{"formula": "BaAl4Sb2O12", "sg": "I4/m", "xc": "r²SCAN", "vib. free energy (50 K) [meV atom⁻¹]": 82, "vib. free energy (100 K) [meV atom⁻¹]": 81, "vib. free energy (200 K) [meV atom⁻¹]": 75, "vib. free energy (298 K) [meV atom⁻¹]": 63, "vib. free energy (600 K) [meV atom⁻¹]": -6, "vib. free energy (1000 K) [meV atom⁻¹]": -151}
{"formula": "AgAlGeO₄", "sg": "I4̄", "xc": "r²SCAN", "vib. free energy (50 K) [meV atom⁻¹]": 73, "vib. free energy (100 K) [meV atom⁻¹]": 70, "vib. free energy (200 K) [meV atom⁻¹]": 59, "vib. free energy (298 K) [meV atom⁻¹]": 40, "vib. free energy (600 K) [meV atom⁻¹]": -53, "vib. free energy (1000 K) [meV atom⁻¹]": -229}
{"formula": "F₆GaLiRb₂", "sg": "R3̄m", "xc": "r²SCAN", "vib. free energy (50 K) [meV atom⁻¹]": 44, "vib. free energy (100 K) [meV atom⁻¹]": 41, "vib. free energy (200 K) [meV atom⁻¹]": 26, "vib. free energy (298 K) [meV atom⁻¹]": 2, "vib. free energy (600 K) [meV atom⁻¹]": -113, "vib. free energy (1000 K) [meV atom⁻¹]": -323}
{"formula": "half-Heusler HfIrSb", "xc": "r²SCAN", "vib. free energy (50 K) [meV atom⁻¹]": 26, "vib. free energy (100 K) [meV atom⁻¹]": 22, "vib. free energy (200 K) [meV atom⁻¹]": 2, "vib. free energy (298 K) [meV atom⁻¹]": -30, "vib. free energy (600 K) [meV atom⁻¹]": -172, "vib. free energy (1000 K) [meV atom⁻¹]": -419}
{"formula": "Ba₂F₂Fe₂OSe₂", "sg": "I4/mmm", "xc": "r²SCAN", "vib. free energy (50 K) [meV atom⁻¹]": 31, "vib. free energy (100 K) [meV atom⁻¹]": 27, "vib. free energy (200 K) [meV atom⁻¹]": 8, "vib. free energy (298 K) [meV atom⁻¹]": -22, "vib. free energy (600 K) [meV atom⁻¹]": -157, "vib. free energy (1000 K) [meV atom⁻¹]": -395}
{"formula": "Al₅Co₂", "sg": "P6₃/mmc", "xc": "r²SCAN", "vib. free energy (50 K) [meV atom⁻¹]": 50, "vib. free energy (100 K) [meV atom⁻¹]": 49, "vib. free energy (200 K) [meV atom⁻¹]": 39, "vib. free energy (298 K) [meV atom⁻¹]": 20, "vib. free energy (600 K) [meV atom⁻¹]": -76, "vib. free energy (1000 K) [meV atom⁻¹]": -262}
{"formula": "CuFO₂", "sg": "C222₁", "xc": "r2SCAN+rVV10", "vib. free energy (50 K) [meV atom⁻¹]": 70, "vib. free energy (100 K) [meV atom⁻¹]": 69, "vib. free energy (200 K) [meV atom⁻¹]": 60, "vib. free energy (298 K) [meV atom⁻¹]": 43, "vib. free energy (600 K) [meV atom⁻¹]": -44, "vib. free energy (1000 K) [meV atom⁻¹]": -214}
{"formula": "BaCaSn", "sg": "Pnma", "xc": "r²SCAN", "vib. free energy (50 K) [meV atom⁻¹]": 17, "vib. free energy (100 K) [meV atom⁻¹]": 10, "vib. free energy (200 K) [meV atom⁻¹]": -21, "vib. free energy (298 K) [meV atom⁻¹]": -63, "vib. free energy (600 K) [meV atom⁻¹]": -236, "vib. free energy (1000 K) [meV atom⁻¹]": -526}
{"formula": "BaP", "sg": "P6̄2m", "xc": "r2SCAN+rVV10", "vib. free energy (50 K) [meV atom⁻¹]": 26, "vib. free energy (100 K) [meV atom⁻¹]": 21, "vib. free energy (200 K) [meV atom⁻¹]": -3, "vib. free energy (298 K) [meV atom⁻¹]": -38, "vib. free energy (600 K) [meV atom⁻¹]": -188, "vib. free energy (1000 K) [meV atom⁻¹]": -447}
{"formula": "Al₂FeO₈Te", "sg": "Cmmm", "xc": "r2SCAN+U", "vib. free energy (50 K) [meV atom⁻¹]": 87, "vib. free energy (100 K) [meV atom⁻¹]": 86, "vib. free energy (200 K) [meV atom⁻¹]": 82, "vib. free energy (298 K) [meV atom⁻¹]": 72, "vib. free energy (600 K) [meV atom⁻¹]": 11, "vib. free energy (1000 K) [meV atom⁻¹]": -124}
{"formula": "double perovskite MnNd₂NiO₆", "xc": "r2SCAN+U", "vib. free energy (50 K) [meV atom⁻¹]": 63, "vib. free energy (100 K) [meV atom⁻¹]": 61, "vib. free energy (200 K) [meV atom⁻¹]": 53, "vib. free energy (298 K) [meV atom⁻¹]": 36, "vib. free energy (600 K) [meV atom⁻¹]": -51, "vib. free energy (1000 K) [meV atom⁻¹]": -223}
{"formula": "BeCuGaSe₃", "sg": "Cm", "xc": "r²SCAN", "vib. free energy (50 K) [meV atom⁻¹]": 38, "vib. free energy (100 K) [meV atom⁻¹]": 34, "vib. free energy (200 K) [meV atom⁻¹]": 17, "vib. free energy (298 K) [meV atom⁻¹]": -11, "vib. free energy (600 K) [meV atom⁻¹]": -137, "vib. free energy (1000 K) [meV atom⁻¹]": -363}
{"formula": "calcium thioaluminate", "sg": "Cccm", "xc": "r²SCAN", "vib. free energy (50 K) [meV atom⁻¹]": 48, "vib. free energy (100 K) [meV atom⁻¹]": 45, "vib. free energy (200 K) [meV atom⁻¹]": 32, "vib. free energy (298 K) [meV atom⁻¹]": 10, "vib. free energy (600 K) [meV atom⁻¹]": -98, "vib. free energy (1000 K) [meV atom⁻¹]": -298}
{"formula": "O₈TlV₃", "sg": "P2₁/m", "xc": "r²SCAN", "vib. free energy (50 K) [meV atom⁻¹]": 72, "vib. free energy (100 K) [meV atom⁻¹]": 69, "vib. free energy (200 K) [meV atom⁻¹]": 57, "vib. free energy (298 K) [meV atom⁻¹]": 38, "vib. free energy (600 K) [meV atom⁻¹]": -54, "vib. free energy (1000 K) [meV atom⁻¹]": -231}
{"formula": "La₂O₅Se₂Zr₂", "sg": "I4/mmm", "xc": "r²SCAN", "vib. free energy (50 K) [meV atom⁻¹]": 49, "vib. free energy (100 K) [meV atom⁻¹]": 46, "vib. free energy (200 K) [meV atom⁻¹]": 33, "vib. free energy (298 K) [meV atom⁻¹]": 10, "vib. free energy (600 K) [meV atom⁻¹]": -99, "vib. free energy (1000 K) [meV atom⁻¹]": -300}
{"formula": "As₂BaO₈Zn₂", "sg": "R3̄", "xc": "r²SCAN", "vib. free energy (50 K) [meV atom⁻¹]": 66, "vib. free energy (100 K) [meV atom⁻¹]": 64, "vib. free energy (200 K) [meV atom⁻¹]": 53, "vib. free energy (298 K) [meV atom⁻¹]": 34, "vib. free energy (600 K) [meV atom⁻¹]": -60, "vib. free energy (1000 K) [meV atom⁻¹]": -239}
{"formula": "LaAg₃(CN)₆·3H₂O", "sg": "P6₃/mcm", "xc": "r2SCAN+rVV10", "vib. free energy (50 K) [meV atom⁻¹]": 135, "vib. free energy (100 K) [meV atom⁻¹]": 132, "vib. free energy (200 K) [meV atom⁻¹]": 119, "vib. free energy (298 K) [meV atom⁻¹]": 99, "vib. free energy (600 K) [meV atom⁻¹]": 6, "vib. free energy (1000 K) [meV atom⁻¹]": -166}
{"formula": "RbTbTe₃Zn", "sg": "Cmcm", "xc": "r2SCAN+rVV10", "vib. free energy (50 K) [meV atom⁻¹]": 17, "vib. free energy (100 K) [meV atom⁻¹]": 8, "vib. free energy (200 K) [meV atom⁻¹]": -23, "vib. free energy (298 K) [meV atom⁻¹]": -66, "vib. free energy (600 K) [meV atom⁻¹]": -242, "vib. free energy (1000 K) [meV atom⁻¹]": -536}
{"formula": "NiO₁₃Te₆", "sg": "R3̄", "xc": "r2SCAN+U", "vib. free energy (50 K) [meV atom⁻¹]": 60, "vib. free energy (100 K) [meV atom⁻¹]": 58, "vib. free energy (200 K) [meV atom⁻¹]": 46, "vib. free energy (298 K) [meV atom⁻¹]": 27, "vib. free energy (600 K) [meV atom⁻¹]": -71, "vib. free energy (1000 K) [meV atom⁻¹]": -256}
{"formula": "BiGaPd₂Zr₂", "sg": "I4̄2d", "xc": "r²SCAN", "vib. free energy (50 K) [meV atom⁻¹]": 27, "vib. free energy (100 K) [meV atom⁻¹]": 23, "vib. free energy (200 K) [meV atom⁻¹]": 2, "vib. free energy (298 K) [meV atom⁻¹]": -30, "vib. free energy (600 K) [meV atom⁻¹]": -171, "vib. free energy (1000 K) [meV atom⁻¹]": -418}
{"formula": "B₅F₃O₇Sn", "sg": "Cmc2₁", "xc": "r²SCAN", "vib. free energy (50 K) [meV atom⁻¹]": 112, "vib. free energy (100 K) [meV atom⁻¹]": 111, "vib. free energy (200 K) [meV atom⁻¹]": 103, "vib. free energy (298 K) [meV atom⁻¹]": 90, "vib. free energy (600 K) [meV atom⁻¹]": 24, "vib. free energy (1000 K) [meV atom⁻¹]": -112}
{"formula": "phi-Al₁₀Mn₃", "xc": "r²SCAN", "vib. free energy (50 K) [meV atom⁻¹]": 46, "vib. free energy (100 K) [meV atom⁻¹]": 45, "vib. free energy (200 K) [meV atom⁻¹]": 35, "vib. free energy (298 K) [meV atom⁻¹]": 15, "vib. free energy (600 K) [meV atom⁻¹]": -86, "vib. free energy (1000 K) [meV atom⁻¹]": -278}
{"formula": "anti-PbCl2-type rubidium telluride", "xc": "r2SCAN+rVV10", "vib. free energy (50 K) [meV atom⁻¹]": 9, "vib. free energy (100 K) [meV atom⁻¹]": -3, "vib. free energy (200 K) [meV atom⁻¹]": -43, "vib. free energy (298 K) [meV atom⁻¹]": -95, "vib. free energy (600 K) [meV atom⁻¹]": -300, "vib. free energy (1000 K) [meV atom⁻¹]": -632}
{"formula": "lanthanum formate", "sg": "R3m", "xc": "r²SCAN", "vib. free energy (50 K) [meV atom⁻¹]": 152, "vib. free energy (100 K) [meV atom⁻¹]": 150, "vib. free energy (200 K) [meV atom⁻¹]": 141, "vib. free energy (298 K) [meV atom⁻¹]": 127, "vib. free energy (600 K) [meV atom⁻¹]": 55, "vib. free energy (1000 K) [meV atom⁻¹]": -82}
{"formula": "NaYGeO4", "sg": "Pnma", "xc": "r²SCAN", "vib. free energy (50 K) [meV atom⁻¹]": 65, "vib. free energy (100 K) [meV atom⁻¹]": 63, "vib. free energy (200 K) [meV atom⁻¹]": 54, "vib. free energy (298 K) [meV atom⁻¹]": 37, "vib. free energy (600 K) [meV atom⁻¹]": -52, "vib. free energy (1000 K) [meV atom⁻¹]": -226}
{"formula": "cesium nitrite", "sg": "P3₁21", "xc": "r²SCAN", "vib. free energy (50 K) [meV atom⁻¹]": 65, "vib. free energy (100 K) [meV atom⁻¹]": 58, "vib. free energy (200 K) [meV atom⁻¹]": 33, "vib. free energy (298 K) [meV atom⁻¹]": 0.0, "vib. free energy (600 K) [meV atom⁻¹]": -140, "vib. free energy (1000 K) [meV atom⁻¹]": -378}
{"formula": "CdMgSSe", "sg": "P3m1", "xc": "r2SCAN+rVV10", "vib. free energy (50 K) [meV atom⁻¹]": 33, "vib. free energy (100 K) [meV atom⁻¹]": 28, "vib. free energy (200 K) [meV atom⁻¹]": 8, "vib. free energy (298 K) [meV atom⁻¹]": -23, "vib. free energy (600 K) [meV atom⁻¹]": -159, "vib. free energy (1000 K) [meV atom⁻¹]": -399}
{"formula": "Cu₄Sn₂Sr", "sg": "I4/mcm", "xc": "r²SCAN", "vib. free energy (50 K) [meV atom⁻¹]": 23, "vib. free energy (100 K) [meV atom⁻¹]": 17, "vib. free energy (200 K) [meV atom⁻¹]": -7, "vib. free energy (298 K) [meV atom⁻¹]": -43, "vib. free energy (600 K) [meV atom⁻¹]": -197, "vib. free energy (1000 K) [meV atom⁻¹]": -462}
{"formula": "CaAs2O6", "sg": "P63/mcm", "xc": "r²SCAN", "vib. free energy (50 K) [meV atom⁻¹]": 81, "vib. free energy (100 K) [meV atom⁻¹]": 80, "vib. free energy (200 K) [meV atom⁻¹]": 74, "vib. free energy (298 K) [meV atom⁻¹]": 62, "vib. free energy (600 K) [meV atom⁻¹]": -8, "vib. free energy (1000 K) [meV atom⁻¹]": -155}
{"formula": "CsGe₄Li₁₂Na₃O₁₆", "sg": "I4/m", "xc": "r²SCAN", "vib. free energy (50 K) [meV atom⁻¹]": 69, "vib. free energy (100 K) [meV atom⁻¹]": 68, "vib. free energy (200 K) [meV atom⁻¹]": 59, "vib. free energy (298 K) [meV atom⁻¹]": 43, "vib. free energy (600 K) [meV atom⁻¹]": -41, "vib. free energy (1000 K) [meV atom⁻¹]": -207}
{"formula": "AgN₂O₆Rb", "sg": "P2₁/c", "xc": "r²SCAN", "vib. free energy (50 K) [meV atom⁻¹]": 87, "vib. free energy (100 K) [meV atom⁻¹]": 83, "vib. free energy (200 K) [meV atom⁻¹]": 66, "vib. free energy (298 K) [meV atom⁻¹]": 42, "vib. free energy (600 K) [meV atom⁻¹]": -64, "vib. free energy (1000 K) [meV atom⁻¹]": -256}
{"formula": "pyrochlore neodymium stannate", "xc": "r²SCAN", "vib. free energy (50 K) [meV atom⁻¹]": 62, "vib. free energy (100 K) [meV atom⁻¹]": 61, "vib. free energy (200 K) [meV atom⁻¹]": 51, "vib. free energy (298 K) [meV atom⁻¹]": 33, "vib. free energy (600 K) [meV atom⁻¹]": -57, "vib. free energy (1000 K) [meV atom⁻¹]": -233}